First-principles data

Formula	Space group	Case	Functional	⟨d$_{NN}$⟩ [Å]	Film thickness (nucleus to nucleus) [Å]	Shortest nearest-neighbor distance [Å]
KHg$_{2}$AlS$_{4}$ (001) surface	I222, No. 23	12.7 Å film	HSE06 hybrid DFT	2.429	11.96	2.270